Crystal, System, Theory, Remark, Result
SiH4 on F-precovered Rh(111) (11.9 F/nm²), 1.01 nm² cell, r2SCAN+rVV10//rev-vdW-DF2, "the slab's lower magnetic state isn't used; a rough estimate, and no saddle", "energy required to push the molecule through the adsorbed layer, relative to the gas 0.25 eV"
bond-breaking step HCHO* → CH2* + oxygen adatom on molybdenum (110) with a preadsorbed N(CH3)2 density of 4.5 nm⁻², 1.12 nm² cell, rev-vdW-DF2, "not checked against measurements; the layer rearranges into a higher form than its reference, and a lower one may exist", "energy change of the surface reaction, each species adsorbed on its own -1.65 eV"